Computed values

According to HISS+SOC, SrSb4O6Br2 (space group No. 139) has a calculated band gap Eg of 1.56 eV.